Calculated properties

DFT-PBEsol predicts that the (100) surface of ScCoFeGe2 [I-4m2] (7.7 Å film) (remark: doubtful) has a surface energy per unit area of 2.03 J/m^2. DFT-PBEsol predicts that BiCa₂CdSb(100) surface [Cmc2₁, No. 36] (4.7 Å thick layer) has a surface energy per unit area of 0.74 J/m^2. DFT (LDA) predicts that PdPt₃(0001) surface [P6₃/mmc, No. 194] (9.3 Å thick layer) (remark: doubtful: it includes the strain energy of another functional's geometry) has a surface energy per unit area of 1.79 J/m^2. DFT (r2SCAN) predicts that the (110) surface of V4Mo5 [C2/m] (14.9 Å film) has a surface energy per unit area of 3.24 J/m^2. MEAM (force field) gives Co₇Pt₃(110) surface [C2/m, No. 12] (14.0 Å thick layer) a surface energy per unit area of 2.25 J/m^2. DFT-PBEsol gives the (010) surface of Mg3RhGa2 [Immm] (8.8 Å film) a surface energy per unit area of 1.03 J/m^2. DFT (r2SCAN) predicts that AuBa₃(110) surface [Cmcm, No. 63] (4.2 Å thick layer) has a surface energy per unit area of 0.41 J/m^2. hybrid DFT (HSE06) predicts that Au₈Ga₂Mg(001) surface [C2/m, No. 12] (12.4 Å thick layer) (remark: doubtful: it includes the strain energy of another functional's geometry) has a surface energy per unit area of 0.84 J/m^2. HISS predicts that a (311)-oriented surface of cuprite (Cu₂O) (5.1 Å thick layer) (remark: doubtful: it includes the strain energy of another functional's geometry) has a surface energy per unit area of 0.81 J/m^2. SevenNet-0 (machine-learned potential) gives the (010) surface of γ-CsPbI3 [Pnma] (9.5 Å film) a surface energy per unit area of 0.09 J/m^2. vdW-DF3-opt1 gives CsSb₂TlZn₂(112̄0) surface [P3̄m1, No. 164] (11.3 Å thick layer) (remark: doubtful: it includes the strain energy of another functional's geometry) a surface energy per unit area of 0.43 J/m^2. PET-MAD-S 1.6 (machine-learned potential) predicts that Cu₂S₄Tl₂Zr(010) surface [C2/m, No. 12] (5.6 Å thick layer) has a surface energy per unit area of 0.48 J/m^2. SG4 gives InMgSc₂(110) surface [Pmmm, No. 47] (7.7 Å thick layer) (remark: doubtful: it includes the strain energy of another functional's geometry) a surface energy per unit area of 1.22 J/m^2. r2SCAN+rVV10 predicts that La₄STe₃(112̄0) surface [R3̄m, No. 166] (4.4 Å thick layer) (remark: doubtful: it includes the strain energy of another functional's geometry) has a surface energy per unit area of 0.93 J/m^2. DFT (LDA) predicts that the (010) surface of Sc2Se3 [P21/m] (5.7 Å film) (remark: doubtful: it includes the strain energy of another functional's geometry) has a surface energy per unit area of 0.91 J/m^2. r2SCAN+rVV10 gives Al₂CoCu(110) surface [Fm3̄m, No. 225] (8.2 Å thick layer) a surface energy per unit area of 1.80 J/m^2. DFT-PBEsol gives CdHgS₂(010) surface [Pmc2₁, No. 26] (21.5 Å thick layer) a surface energy per unit area of 0.23 J/m^2. DFT (r2SCAN) gives Al₂C(112̄0) surface [P3̄m1, No. 164] (7.7 Å thick layer) a surface energy per unit area of 2.01 J/m^2. DFT-PBEsol predicts that LiPdScSn(110) surface [F4̄3m, No. 216] (4.6 Å thick layer) has a surface energy per unit area of 1.27 J/m^2. r2SCAN+SOC gives Mo₈Ti(110) surface [I4/mmm, No. 139] (13.3 Å thick layer) a surface energy per unit area of 3.00 J/m^2. hybrid DFT (HSE06) predicts that Co₂TaTi(110) surface [P4/mmm, No. 123] (8.0 Å thick layer) (remark: doubtful: it includes the strain energy of another functional's geometry) has a surface energy per unit area of 2.55 J/m^2. optB86b-vdW predicts that BiRhSe(001) surface [P2₁3, No. 198] (12.6 Å thick layer) (remark: doubtful: it includes the strain energy of another functional's geometry) has a surface energy per unit area of 1.03 J/m^2. N12 gives IrLa₂Pd(010) surface [P2₁/m, No. 11] (8.7 Å thick layer) (remark: doubtful: it includes the strain energy of another functional's geometry) a surface energy per unit area of 1.11 J/m^2. PET-OMat-S (machine-learned potential) predicts that CaRhSb₂(112̄0) surface [R3m, No. 160] (4.3 Å thick layer) has a surface energy per unit area of 0.65 J/m^2.